Relaxed structures from a DFT study of these cases:
- the sublimation Zn4(C5H9O2)4(Et)4(s) → Zn4(C5H9O2)4(Et)4(g) (C5H9O2 has SMILES [O-]CC1CCCO1); molecular crystal
- the sublimation 1/4 Zn4(C5H9O2)4(Et)4(s) → ZnC7H14O2(g) (C5H9O2 has SMILES [O-]CC1CCCO1); molecular crystal
- gaseous Zn4(C5H9O2)4(Et)4 in the saturated vapor over solid Zn4(C5H9O2)4(Et)4 (C5H9O2 has SMILES [O-]CC1CCCO1); molecular crystal
- gaseous ZnC7H14O2 in the saturated vapor over solid Zn4(C5H9O2)4(Et)4 (C5H9O2 has SMILES [O-]CC1CCCO1); molecular crystal
- gaseous Zn4(C5H9O2)4(Et)4 (C5H9O2 has SMILES [O-]CC1CCCO1)
- gaseous ZnC7H14O2, the monomer of Zn4(C5H9O2)4(Et)4 (C5H9O2 has SMILES [O-]CC1CCCO1)

They can include metastable forms, forms that only their symmetry keeps from distorting, and reference structures, such as a clean host or a free molecule. Many lattices were held, and may come from another functional.

The crystal (ZnC7H14O2), relaxed in rev-vdW-DF2 with the lattice free:
{"group": "I4_1/a", "origin": 2, "cell": {"a": 17.24, "c": 11.396}, "sites": [["C", "16f", 0.0465, 0.3662, 0.3334], ["C", "16f", 0.0559, 0.3846, 0.4632], ["C", "16f", 0.0685, 0.0919, 0.0072], ["C", "16f", 0.0797, 0.4303, 0.2533], ["C", "16f", 0.0924, 0.4259, 0.7788], ["C", "16f", 0.1311, 0.3857, 0.1662], ["C", "16f", 0.165, 0.07, 0.4873], ["H", "16f", 0.0151, 0.1471, 0.3145], ["H", "16f", 0.0174, 0.0711, 0.0552], ["H", "16f", 0.0228, 0.4379, 0.4843], ["H", "16f", 0.0338, 0.4649, 0.2116], ["H", "16f", 0.0731, 0.4773, 0.7286], ["H", "16f", 0.0787, 0.4378, 0.8717], ["H", "16f", 0.0877, 0.0457, 0.9457], ["H", "16f", 0.0967, 0.363, 0.092], ["H", "16f", 0.1158, 0.4705, 0.3054], ["H", "16f", 0.1173, 0.0474, 0.4325], ["H", "16f", 0.118, 0.3969, 0.4816], ["H", "16f", 0.1509, 0.0555, 0.5791], ["H", "16f", 0.1706, 0.0708, 0.1187], ["H", "16f", 0.2141, 0.4674, 0.7858], ["O", "16f", 0.03, 0.322, 0.535], ["O", "16f", 0.0459, 0.1605, 0.9439], ["Zn", "16f", 0.0318, 0.3352, 0.7275]]}

A free molecule (28 C, 56 H, 8 O and 4 Zn atoms), relaxed in rev-vdW-DF2:
96
pbc="F F F"
H 2.358 -0.948 3.799
H 3.717 -2.059 3.551
H 2.15 -2.382 2.784
H -0.595 4.107 -1.916
H -2.289 4.617 -2.026
H -1.83 2.955 -2.442
H 2.499 -2.133 -3.178
H 2.987 -1.097 -4.532
H 3.096 -0.497 -2.866
H -4.262 -1.026 1.295
H -4.415 -1.46 3.007
H -3.416 -0.076 2.524
H 4.812 2.01 0.017
H 4.858 2.62 1.703
H -1.661 3.637 3.349
H -0.608 4.995 2.836
H -0.661 -5.038 1.175
H -2.235 -5.314 0.36
H -2.491 -0.609 -4.542
H -2.015 -2.301 -4.9
H 4.358 4.903 0.963
H 5.464 4.368 -0.333
H 0.939 4.587 4.694
H -0.63 4.294 5.497
H -1.131 -6.341 -1.573
H -0.142 -6.998 -0.238
H -4.166 -3.149 -4.085
H -4.692 -1.664 -4.926
H 3.631 3.894 -1.834
H 2.873 5.216 -0.919
H 1.326 2.309 5.405
H -0.398 1.898 5.287
H 1.602 -5.365 -0.598
H 1.021 -5.486 -2.272
H -4.835 -0.427 -2.855
H -5.22 -2.038 -2.214
H 1.405 3.667 0.179
H 1.647 1.802 3.081
H 0.028 -3.306 -2.127
H -3.081 -2.163 -1.134
H 1.389 2.62 -2.107
H 2.812 1.639 -1.654
H 0.044 -0.053 3.637
H -1.324 1.027 3.243
H 2.125 -2.835 -0.822
H 1.294 -3.346 0.675
H -3.558 0.268 -0.708
H -2.782 0.68 -2.264
H 3.858 -1.402 1.121
H 3.969 0.049 2.117
H -2.907 3.105 -0.106
H -1.608 4.182 0.405
H 1.04 0.445 -4.102
H 0.437 -1.198 -4.315
H -1.991 -2.148 3.086
H -2.798 -3.033 1.792
O 2.975 2.559 0.883
O 0.203 3.135 2.512
O -1.091 -3.839 -0.499
O -2.087 -1.855 -2.896
C 2.86 -1.578 3.045
C -1.632 3.778 -1.734
C 2.473 -1.096 -3.553
C -3.701 -1.104 2.241
C 4.389 2.759 0.719
C -0.615 4.004 3.313
C -1.17 -5.097 0.191
C -2.604 -1.666 -4.223
C 4.498 4.17 0.154
C 0.037 3.955 4.691
C -0.461 -6.073 -0.741
C -4.074 -2.052 -4.103
C 3.311 4.213 -0.826
C 0.417 2.468 4.809
C 0.721 -5.226 -1.248
C -4.449 -1.454 -2.735
C 2.309 3.193 -0.242
C 0.595 2.011 3.344
C 0.21 -3.772 -1.143
C -3.114 -1.431 -1.959
C 1.901 2.13 -1.255
C -0.265 0.801 3.002
C 1.137 -2.885 -0.322
C -2.773 -0.046 -1.425
C 3.285 -0.761 1.815
C -1.842 3.345 -0.274
C 1.036 -0.56 -3.643
C -2.478 -2.024 2.103
O 1.045 1.156 -0.666
O -0.146 0.454 1.626
O 0.6 -1.575 -0.17
O -1.499 -0.035 -0.79
Zn 1.761 0.005 0.841
Zn -0.764 1.782 0.225
Zn 0.15 -0.444 -1.895
Zn -1.147 -1.344 0.829

A free molecule (28 C, 56 H, 8 O and 4 Zn atoms), relaxed in rev-vdW-DF2:
96
pbc="F F F"
H -4.761 -0.811 -1.25
H -5.069 -0.699 -2.995
H -4.199 0.601 -2.161
H 2.187 -0.593 3.676
H 1.256 -2.09 3.547
H 1.332 -1.223 5.093
H 4.494 -2.002 0.313
H 4.944 -3.491 -0.54
H 4.362 -2.077 -1.447
H 0.156 4.979 -2.316
H -1.098 3.846 -1.784
H 0.182 4.328 -0.661
H -3.569 -4.084 -0.467
H -5.026 -3.072 -0.207
H -2.363 2.434 3.292
H -3.098 1.12 4.266
H 3.075 1.832 -3.992
H 4.558 1.358 -3.099
H 3.559 3.389 -0.299
H 2.541 4.742 0.291
H -5.122 -3.7 2.161
H -4.643 -5.255 1.425
H -5.273 1.439 3.18
H -4.732 3.134 3.336
H 4.855 -0.629 -4.504
H 4.283 0.555 -5.715
H 3.482 4.551 2.55
H 4.937 4.263 1.556
H -2.326 -4.933 2.021
H -3.051 -4.019 3.36
H -5.324 2.022 0.839
H -4.029 3.224 1.029
H 1.972 -0.219 -5.496
H 2.855 -1.763 -5.375
H 4.778 1.87 1.842
H 4.045 2.354 3.387
H -2.31 -1.954 2.396
H -3.705 0.293 0.476
H 2.592 -1.844 -2.99
H 1.888 1.655 2.621
H -0.308 -3.352 1.818
H -1.089 -3.821 0.279
H -2.501 2.122 -0.742
H -1.71 2.615 0.783
H 0.258 -1.657 -3.736
H 0.381 0.128 -3.79
H 3.219 -0.193 1.613
H 3.49 0.789 0.143
H -2.575 -0.867 -3.449
H -3.152 -2.289 -2.584
H 0.043 0.726 4.059
H -0.897 -0.759 3.997
H 2.545 -3.897 -1.184
H 2.652 -3.718 0.563
H 0.569 2.614 -3.218
H 1.898 3.175 -2.209
O -3.318 -2.323 0.656
O -2.824 0.646 2.286
O 2.914 0.176 -2.716
O 1.976 2.896 0.993
C -4.319 -0.495 -2.209
C 1.254 -1.083 3.999
C 4.213 -2.663 -0.524
C -0.021 4.069 -1.713
C -4.113 -3.457 0.269
C -3.125 1.628 3.292
C 3.68 0.973 -3.641
C 3.018 3.796 0.58
C -4.34 -4.208 1.576
C -4.495 2.16 2.883
C 4.016 0.028 -4.788
C 3.932 3.885 1.797
C -2.97 -4.071 2.266
C -4.371 2.225 1.348
C 2.716 -0.78 -4.904
C 3.942 2.428 2.295
C -2.377 -2.777 1.666
C -3.299 1.165 1.014
C 2.249 -0.895 -3.446
C 2.595 1.857 1.799
C -1.01 -3.009 1.032
C -2.129 1.749 0.232
C 0.743 -0.778 -3.264
C 2.775 0.593 0.969
C -2.983 -1.202 -2.478
C 0.012 -0.277 3.596
C 2.767 -3.165 -0.387
C 0.833 2.881 -2.178
O -0.514 -1.824 0.414
O -1.107 0.775 0.023
O 0.4 -0.693 -1.885
O 1.536 0.142 0.427
Zn -1.578 -0.937 -1.127
Zn -0.26 -0.1 1.654
Zn 1.407 -1.75 -0.445
Zn 0.716 1.27 -1.062

A free molecule (7 C, 14 H, 2 O and 1 Zn atoms), relaxed in rev-vdW-DF2:
24
pbc="F F F"
H -1.974 3.475 -1.616
H -2.586 3.038 -3.222
H -0.892 3.523 -3.017
H 0.29 -2.22 -0.417
H -1.453 -2.01 -0.034
H 2.855 0.546 1.357
H 2.449 -0.633 0.081
H -1.104 0.99 -3.262
H -2.175 0.941 -1.861
H -1.026 -2.266 2.362
H 0.101 -3.479 1.696
H 1.991 -1.984 1.912
H 1.027 -1.393 3.284
H 0.508 0.626 2.099
O 1.769 1.32 -0.22
O -0.271 -0.415 0.509
Zn 0.181 1.221 -1.122
C -1.713 2.956 -2.552
C -0.431 -1.84 0.332
C 2.06 0.249 0.641
C -1.327 1.49 -2.304
C -0.146 -2.407 1.716
C 1.027 -1.529 2.194
C 0.841 -0.198 1.446

A free molecule (7 C, 14 H, 2 O and 1 Zn atoms), relaxed in rev-vdW-DF2:
24
pbc="F F F"
H 1.767 -1.561 1.475
H 1.12 -3.116 0.93
H 1.566 -2.887 2.631
H 1.413 0.879 1.225
H 1.248 2.441 0.354
H -2.99 1.346 -0.508
H -2.581 0.962 -2.202
H -0.313 -1.215 2.927
H -0.947 -2.768 2.386
H 2.371 1.141 -1.378
H 1.575 -0.361 -0.857
H -0.105 0.071 -2.431
H 0.452 1.744 -2.693
H -1.015 2.6 -1.071
O -2.198 -0.555 -0.856
O -0.428 1.204 0.359
Zn -1.216 -1.012 0.614
C 1.103 -2.393 1.76
C 1.005 1.362 0.326
C -2.254 0.819 -1.152
C -0.324 -1.915 2.074
C 1.429 0.722 -0.996
C 0.22 0.992 -1.926
C -0.898 1.502 -0.991
